Simulation summary

When Ca4HfTi3Si4O20 (P-1, no. 2) is calculated with PBE0, the magnetic moment is 0.0 μB per atom.